{"formula": "BaSr2MgTe4", "sg": "P2/m", "xc": "MACE-MPA-0 (machine-learned potential)", "remark": "without LO-TO splitting", "highest zone-center phonon frequency [cm⁻¹]": 163}
{"formula": "Sn3Si5C8", "sg": "P3m1", "xc": "HSE06", "remark": "doubtful: it includes the strain energy of another functional's geometry", "formation energy [eV per atom]": 0.7}
{"formula": "C2H8IN", "sg": "C2/m", "xc": "PET-MAD-S 1.6+D3(BJ) (machine-learned potential)", "formation energy [eV per atom]": -0.3}
{"formula": "LaPtAlGe", "sg": "Cmcm", "xc": "TM", "density of states within about 0.2 eV of the Fermi level [states/eV per atom]": 0.613}
{"formula": "Ti4Si2CN", "sg": "P-3m1", "xc": "HSE12s", "volume [Å³ per atom]": 12}
{"formula": "Pb2SSe", "case": "2D sheet", "xc": "PBEsol", "remark": "doubtful", "ionization potential [eV]": 4.3}
{"formula": "Li3BiSe4", "sg": "I-42m", "xc": "HSE06", "computed smallest direct gap [eV]": 1.508, "median energy of the optical transitions [eV]": 4.795}
{"formula": "CuBiTe", "sg": "C2/c", "case": "on the lattice of AuBiTe", "xc": "HSE06", "computed band gap [eV]": 0.2}
{"formula": "SrPtF6", "sg": "Fm-3m", "case": "+1.5% biaxial strain in the (001) plane", "xc": "HSE06", "remark": "doubtful", "mean electron effective mass [electron masses]": 1.59}
{"formula": "CoPdAu2In", "sg": "P3m1", "case": "-1% uniaxial strain along [0001]", "xc": "r2SCAN", "density of states within about 0.4 eV of the Fermi level [states/eV per atom]": 0.465, "largest spin moment on one atom [μB]": 2.142, "energy relative to the unstrained cell [meV/atom]": 0.656, "uniaxial stress, positive in tension [GPa]": -1.366}
{"formula": "TaPd", "sg": "P4/nmm", "case": "+3% biaxial strain in the (001) plane", "xc": "r2SCAN", "density of states within about 0.2 eV of the Fermi level [states/eV per atom]": 0.518, "mean Fermi velocity [10⁵ m/s]": 4.588, "energy relative to the unstrained cell [meV/atom]": 27.44, "mean in-plane stress, positive in tension [GPa]": 8.757}
{"formula": "Ag2CuPO4", "sg": "P1", "xc": "HSE06", "computed band gap [eV]": 1.7}